DFT results

When Ga4As3N (space group Pm-3m) is calculated with PET-OMat-S (machine-learned potential), the energy of mixing from GaN and GaAs in the Fm-3m structure is 323.0 meV/atom.